r²SCAN+rVV10//rev-vdW-DF2 predicts that the reaction Al(CH2CHCH2)(N(CH3)2)* → Al(N(CH3)2)* + CH2CHCH2* on Al/Ni-terminated NiAl(110) (remark: this method puts whole depositions too far uphill) has an energy change of the surface reaction, each species adsorbed on its own of 0.47 eV. optB86b-vdW on r²SCAN geometries gives solute Co atoms in tetragonal dimolybdenum nitride (Mo2N) in I41/amd, #141 (Δμi ≤ 0 and vacancy E_f ≥ 0 as the only bounds on the rich limits, no limits from other compounds) (remark: the same calculation in r2SCAN missed its lab check; the host's order may not be its lowest; the perfect host can distort, which makes this less sure; may not be converged with the cell's size; this route is in doubt) an equilibrium activation energy Q for diffusion via Mo vacancies in the Mo-rich limit, measured from its lowest-energy site of 2.79 eV and a N-rich equilibrium activation enthalpy of diffusion via V_Mo, with its most stable site as the zero of energy of 2.54 eV. r²SCAN predicts that an Cu atom dissolved interstitially in amorphous ZrO2 (net charge +1, mean of the cells) (remark: a learned potential made the glass) has a q_Bader(Cu) at the starting point of migration of 0.71 e, an initial-state total magnetic moment for migration of 0 Bohr magnetons, a closest-atom distance from Cu at the starting site for migration of 1.92 Å and a strain energy of the glass in the initial state of migration of 0.64 eV. r²SCAN on r²SCAN+rVV10 geometries predicts that the reaction Si-N + HF → Si-F + H-N of one molecule with one Si-N bond in amorphous Si3N4 (at one 1.63 Å bond picked for a low transition state, with the attacked Si bonded to 4 N, and the leaving N to 2 Si at an angle of 113° to the bond) (remark: the same calculation in r2SCAN+rVV10 missed its lab check on reaction energies; a learned potential made the glass; the molecule splits at another bond first; the attacked bond doesn't fully break) has a ΔE_rxn (vs. free molecule + empty glass, negative = favourable) of -0.92 eV. rev-vdW-DF2 gives SiBr4 adsorbed on Si-terminated ZrSi2(021) (axes c < a < b) (remark: this method missed its lab check on binding energies) a free energy of adsorption with harmonic vibrational contributions at 200 °C and 10 Pa of 0.78 eV, a free energy of adsorption with harmonic vibrational contributions at 300 °C and 10 Pa of 1.03 eV and a free energy of adsorption with harmonic vibrational contributions at 400 °C and 10 Pa of 1.28 eV. r²SCAN+rVV10 predicts that a C atom (bonded to 2 H, N and C; one of 3 alike) of intact adsorbed NEt3 on bare, unpassivated (100) TiN (adsorption density 0.86 nm⁻²) has a min. C-H bond distance of 1.09 Å, a longest C-H bond distance of 1.10 Å, a carbon–nitrogen bond length of 1.48 Å, a bond distance R(C–C) of 1.52 Å and a height above the topmost non-hydrogen atom of the adsorbate-free surface of 3.0 Å. harmonic transition-state theory on r²SCAN+rVV10//rev-vdW-DF2 gives PH3* → PH2* + H* on the Si-terminated NiSi2(111) surface (remark: the same calculation in rev-vdW-DF2 missed its lab check on barriers) a log₁₀ of the forward rate constant kf (s⁻¹) at 200 °C of 9.7, a log₁₀ of the forward rate constant kf (s⁻¹) at 300 °C of 10.1, a log₁₀ of the forward rate constant kf (s⁻¹) at 400 °C of 10.5, a lg(k_rev/s⁻¹) at 300 °C, site-normalised, unit coverages of 3.5 and a base-10 logarithm of the reactive sticking coefficient at 300 °C of -1.1. HSE predicts that Ti replacing Al (TiAl) in aluminium antimonide (AlSb) (remark: a charge may not be stable; this method missed its lab check) has a highest stable charge state of 1 e. r²SCAN-D4//ωB97X-D3(BJ) gives the bimolecular gas-phase abstraction step SiH3 + RhCl3 → SiH3Cl + RhCl2 (remark: the same calculation in ωB97M-V missed its lab check on activation energies; the saddle lies below the separated products; a ground state's spin is unsure) an enthalpy of activation at 298 K (doublet pathway, from separated reactants) of -221.4 kJ mol⁻¹. r²SCAN gives Mo replacing Al (MoAl) in α-aluminium oxide a Q_Bader(Mo), q = +3 of 2.93 e, a Q_Bader(Mo), q = +2 of 2.65 e, a Q_Bader(Mo), q = +1 of 2.31 e, a Q_Bader(Mo), q = 0 of 1.88 e, a Q_Bader(Mo), q = -1 of 1.31 e and a Q_Bader(Mo), q = -2 of 0.67 e. transition-state theory on r²SCAN+rVV10 predicts that one Ne atom in organosilicate glass (SiCOH) with CH3/Si = 1 (Si22C22O33H66 model) (remark: not checked against measurements; the glass is a bond-switching model; uncertain by an order of magnitude or more; a real film may be far more permeable; in some cells the gas only turns or shifts at the saddle, or what the saddle joins is unconfirmed, or the barrier is only a lower bound for its path, or one of the path's saddles is unconfirmed, so the barrier may be too low) has a log10 P (P in mol m⁻¹ s⁻¹ Pa⁻¹, dilute gas, 25 °C, median of 5 cells) of -15.7, a log10 P (P in mol m⁻¹ s⁻¹ Pa⁻¹, dilute gas, 200 °C, median of 5 cells) of -14.8 and a log10 P (P in mol m⁻¹ s⁻¹ Pa⁻¹, dilute gas, 400 °C, median of 5 cells) of -14.3. optB86b-vdW on r²SCAN geometries predicts that Al replacing Zr (AlZr) in cubic zirconium(III) nitride (ZrN) in Fm-3m, #225 (Δμi ≤ 0 and vacancy E_f ≥ 0 as the only bounds on the rich limits, no limits from other compounds) (remark: not checked against measurements) has a heat of solution of bulk aluminum at the Zr-rich limit of 2.03 eV and a heat of solution of bulk aluminum at the N-rich limit of -0.79 eV. r²SCAN gives 3C-SiC:In (F-43m, [In] = 3.0×10²¹ cm⁻³, 6.25% of C sites) (neutral dopants on a regular lattice, r2SCAN cell of the dopant-free crystal) (remark: not checked against measurements) an average linear lattice expansion if the cell were free to relax of 2.255 %, a Δa/a per unit doping concentration of 7.46 Å³ and a computed shift in band-gap energy when only the dopants' lattice strain is included of 0.044 eV. r²SCAN+rVV10//rev-vdW-DF2 predicts that NH2 adsorbed on Si-terminated TiSi(210) (axes b < c < a) (remark: the same calculation in rev-vdW-DF2 missed its lab check) has an E_f (vs. NH3(g), H2(g)) of -0.74 eV. LAK on r²SCAN geometries predicts that an In atom (bonded to 5 O at 2.02 to 2.49 Å) in amorphous In2O3 (defect-free, quenched sample 1) (remark: such values missed their lab check, which had only other elements; a learned potential made the glass) has a ¹¹⁵In C_Q of -231 MHz. LAK on r²SCAN geometries predicts that a Ga atom (bonded to 5 O at 1.83 to 2.23 Å) in amorphous 2:1:1 indium-gallium-zinc oxide (defect-free, melt-quenched sample 3) (remark: such values missed their lab check; a learned potential made the glass) has a NQCC C_Q for Ga-71 of 14.1 MHz. RPBE//rev-vdW-DF2 predicts that an adlayer of atomic Zn on W(110) (1.14 nm² cell) (remark: not checked against measurements; at best metastable in rev-vdW-DF2; lies above a mixture of thinner and denser layers in rev-vdW-DF2) has a mean adsorption energy per adsorbate at 14.9 per nm² (negative values mean binding) of -1.25 eV. r²SCAN+rVV10 predicts that the reaction GeCl4(g) → GeCl3* + Cl* (dissociative adsorption) at the two atoms of one dimer (bare Si and bare Si) on Si(001)-(2×1) with all other surface sites capped by H (2.36 nm² simulation cell) has a ZPE contribution to the surface reaction barrier Ea, referenced to the adsorbed reactant of -0.01 eV, a ZPE correction to the transition state energy, referenced to the separated reactants of 0.00 eV, a change in the pre-reaction adsorption energy on including ZPE of 0.01 eV and a zero-point correction to ΔE_rxn, from the separated reactants to the product of 0.03 eV. r²SCAN+rVV10 gives Zn-Hf co-doped wurtzite AlN with 16.7% Zn and 16.7% Hf on the cation sites ((0001) layer biaxially strained by -1%, one Al32Zn8Hf8N48 quasirandom cell, no configurational averaging) a unit-cell volume per cation site of 22.35 Å³, a ratio of the c to the a lattice parameter of 1.603, a mean internal coordinate u of 0.3827 and a half the trace of the in-plane stress tensor (tensile positive) of -3.6 GPa. RPBE ΔSCF on r²SCAN+rVV10 geometries predicts that a Cl atom (bonded to Ti of the surface) of reacted SiMe3Cl (split into C3H9Si (on Si and Ti) and Cl (on Ti)) on bare C54-TiSi2(001) (coverage 0.64 per nm²) (remark: its lab check passed, but had no case like this; the thin slab distorts; the surface is metastable, as it has a lower form; other products may be lower) has a Cl 2p3/2 BE (vs. EF, one-point calibration to experiment) of 198.17 eV. r²SCAN with HSE06 band edges predicts that Ta in an interstitial position (Ta_i) in gallium mononitride (GaN) (dopant-favourable growth limit, μ_Ta − μ_Ta(elemental) = -1.4 eV) (remark: a lower state may be missing; an unsure finite-size correction; the guest may have taken a host atom's site; not checked against measurements) has a formation energy in the +4 charge state with the Fermi level at the valence band maximum of 1.78 eV, a formation energy in the +3 charge state with the Fermi level at the valence band maximum of 2.57 eV and an energy of defect formation with the Fermi level at the gap centre of 7.39 eV. RPBE on rescaled r²SCAN geometries predicts that a free-standing (10-10) nanofilm (thickness 0.7 nm) of hexagonal elemental ruthenium (Ru) in P63/mmc, #194 (6-layer slab, Ru-terminated on both sides with an as-cut outer interlayer spacing of 0.78 Å, ordered H adlayer on the top surface at 8.7 atoms/nm², transport along [0001] at 300 K) (remark: not checked against measurements; functionals differ widely on its moments) has a ballistic conductance per unit width of 9.23 G₀/nm, a Sharvin conductance per unit area of 1.01 ×10¹⁵ S/m², a Sharvin conductance per unit area relative to the bulk value of 0.610, a σ/σ_bulk (same constant τ) of 0.320, a relative contribution of the majority spin channel to the total ballistic conductance of 49 % and a ballistic conductance ratio G/G_clean (same crystallographic direction) of 0.756. transition-state theory on r²SCAN+rVV10 gives the reaction OH* + iPrOH → OiPr* + H2O (iPrOH = isopropanol) on amorphous HfO2 with 6.7 OH/nm² (1.19 nm² surface unit cell, gas-phase pressure of 10 Pa) (remark: this method missed its lab check on sticking probabilities; one patch of a glass that a learned potential made) a common logarithm of the net per-site reaction rate in s⁻¹ at 150 °C, competition from other reactions ignored of 3.7, a common logarithm of the net per-site reaction rate in s⁻¹ at 250 °C, competition from other reactions ignored of 4.1, a common logarithm of the net per-site reaction rate in s⁻¹ at 350 °C, competition from other reactions ignored of 4.0 and a common logarithm of the net per-site reaction rate in s⁻¹ at 450 °C, competition from other reactions ignored of 3.8. r²SCAN predicts that a Ga atom (neighbours O at 1.80, 1.81 and 1.85 Å; nearest metal In at 3.01 Å; 1.34 Å from the defect) at an O vacancy (charge +1; the missing O was bonded to 2 In and 1 Ga; nearest metals Ga at 1.3 Å, In at 1.9 Å, In at 2.7 Å, Ga at 3.3 Å and Zn at 3.6 Å) in low-density amorphous InGaZnO4 (5.53 g/cm³) (remark: not checked against measurements; a learned potential made the glass; this method's Ga and In couplings were 30 to 70% too small in two measured radicals; the isotropic part lacks core polarization; this form is never the stable one in HSE06) has an isotropic hyperfine parameter for ⁶⁹Ga of 838 MHz, a ⁶⁹Ga principal hyperfine coupling (smallest in magnitude) of 785 MHz, a principal value of A(⁶⁹Ga) with the second-largest magnitude of 789 MHz and a largest-magnitude principal value of the ⁶⁹Ga hyperfine tensor of 941 MHz. CCSD(T)//ωB97X-D3(BJ) gives the gas-phase dissociative electron attachment e⁻ + ScCl2Br → ScCl2 + Br⁻ (remark: not checked against measurements) a thermochemical threshold Eth(0 K) of 1.51 eV. rev-vdW-DF2 predicts that substitutional Cl on one Sc site 2.6 Å below the Sc-terminated ScSi(010) surface (axes c < a < b, Cl relaxes off the site) (remark: this method missed its lab check on pure metals; run without spin, though it may be magnetic; a whole plane shifted sideways, so it may depend on the slab's size; reference state: metastable, as a structure with a displaced host atom lies over 1 eV lower) has a segregation energy E_seg with respect to the same type of site at a depth of 4.8 Å (negative if this site is favoured) of 0.02 eV. r²SCAN predicts that Zn replacing Ga neighboring Be replacing Ga (ZnGa–BeGa) in β-gallia (charge -1, at a 4-fold site of Ga and a 6-fold site of Ga, C1 symmetry, atom: the defect's Be, with 4 O as neighbours) has a largest eigenvalue of the on-site force-constant matrix (all other atoms held fixed) of 15.8 eV/Å², an on-site IFC (intermediate axis, other atoms fixed) of 11.7 eV/Å² and a self-force constant along the softest principal axis with the rest of the lattice frozen of 7.06 eV/Å². r²SCAN+rVV10//rev-vdW-DF2 predicts that an adlayer of CN on the Si termination of Mo3Si(110) (periodic surface cell of 1.35 square nanometres) (remark: not checked against measurements) has an average formation energy ΔE_form per adsorbed species at 0.7 adsorbates/nm², with gaseous CH4, NH3 and H2 as references of 2.87 eV and an average formation energy ΔE_form per adsorbed species at 5.9 adsorbates/nm², with gaseous CH4, NH3 and H2 as references of 2.69 eV. r²SCAN+rVV10 with HSE06 band edges gives Co in an interstitial position (Co_i) in h-boron nitride (remark: a lower state may be missing; less sure for a partly filled d or f shell; the host's gap may be too narrow) a (1+/0) CTL above the VBM of 3.98 eV, a donor ionization energy (1+/0) of 1.54 eV, an acceptor ionization energy (0/1−) of 4.31 eV and a (0/1−) CTL below the CBM of 1.21 eV. r²SCAN with HSE06 band edges predicts that C in an interstitial position (C_i) in orthorhombic zirconium oxide (ZrO2) in Pca21, #29 (remark: a lower state may be missing) has a highest stable charge state of 4 e and a lowest stable charge state q of -2 e. r²SCAN predicts that cubic indium monophosphide (InP) in F-43m, #216 (fully relaxed (001)[100] shear deformation) has a smallest indium–phosphorus separation at maximum stress between atoms that were neighbours at zero strain of 2.53 Å and a maximum In–P bond length at peak stress (bonds as defined in the unstrained crystal) of 2.68 Å. PBE0-D3(BJ)/SMD//B3LYP-D4 gives the aqueous cleavage of the Si-F bond of SiH2(SiH3)-F (a cluster model of silicon after a halogen's etch) by OH⁻ (3 further explicit waters, etchant at 1 mol/L, associative path) (remark: this method missed its lab check; rough, as its top isn't a saddle) a Gibbs free energy of activation ΔG‡ at 25 °C for the greatest climb from the reactants or any previously reached minimum of 35.0 kJ mol⁻¹ and a log10 of the pseudo-first-order Eyring rate constant per bond in s⁻¹ at 25 °C and 1 mol/L etchant of 6.7.